Computed values

a regular Hf-O bond near the interface of orthorhombic HfO2(100) on amorphous SiO2 (0.6 Å into the orthorhombic HfO2 from interface 1, total charge 0, reaction: Hf-O + H2 → Hf-H + H-O) was studied in r2SCAN (remark: one path at one site in one model; not checked against measurements), where its energy of the initial state relative to the neutral site alone and H2 in the gas equals 0.11 eV, its energy of the transition state relative to the neutral site alone and H2 in the gas equals 1.78 eV and its energy of the final state relative to the neutral site alone and H2 in the gas equals 0.96 eV.

Within r2SCAN, a regular Si-N bond in the near-interface region between nitrided SiO$_{2}$ and the polar faces of 4H-SiC (1.6 Å into the amorphous SiO2 from interface 1, the Si face, (0001), of 4H-SiC against nitrided SiO2, total charge 0, reaction: Si-N + H2 → Si-H + H-N) (remark: one path at one site in one model; may include a change elsewhere in the stack; not checked against measurements) is found to have an energy of the initial state relative to the neutral site alone and H2 in the gas of 0.01 eV, an energy of the transition state relative to the neutral site alone and H2 in the gas of 2.23 eV and an energy of the final state relative to the neutral site alone and H2 in the gas of 0.90 eV.

Within RPBE, a pristine Hf-O bond near the interface of amorphous HfO$_{2}$ on one-layer MoS$_{2}$ (1.6 Å into the amorphous HfO2 from interface 1, total charge 0, reaction: Hf-O + H2 → Hf-H + H-O) (remark: one path at one site in one model; not checked against measurements) is found to have an energy of the initial state relative to the neutral site alone and H2 in the gas of 1.18 eV, an energy of the transition state relative to the neutral site alone and H2 in the gas of 1.76 eV and an energy of the final state relative to the neutral site alone and H2 in the gas of 1.57 eV.

Within HISS, a non-defective Hf-O bond near the HfO$_{2}$-on-GaAs(110) interface (1.8 Å into the amorphous HfO2 from interface 1, the upper (110) face of GaAs against HfO2, total charge 0, reaction: Hf-O + H2 → Hf-H + H-O) (remark: one path at one site in one model; the reactants have a lower arrangement; not checked against measurements) is found to have an energy of the initial state relative to the neutral site alone and H2 in the gas of 0.55 eV.

Within HISS, an O-vacancy defect near the La-doped HfO$_{2}$/SiO$_{2}$/Si(001) interfaces (1.0 Å into the amorphous HfO2 from interface 2, the first interface of SiO2 with HfO2, total charge 0, reaction: the O vacancy + H2 → 2 H on its cations) (remark: one path at one site in one model; not checked against measurements) is found to have an energy of the initial state relative to the neutral site alone and H2 in the gas of 0.20 eV, an energy of the transition state relative to the neutral site alone and H2 in the gas of 0.79 eV and an energy of the final state relative to the neutral site alone and H2 in the gas of -0.49 eV.

Within r²SCAN+rVV10, vacant O site near the boundary between non-crystalline Y$_{2}$O$_{3}$ and non-crystalline SiO$_{2}$ (0.7 Å into the amorphous Y2O3 from interface 1, total charge 0, reaction: the O vacancy + H2 → 2 H on its cations) (remark: one path at one site in one model; the H2 is bound to the site; the start is hardly a minimum; not checked against measurements) is found to have an energy of the initial state relative to the neutral site alone and H2 in the gas of 0.69 eV.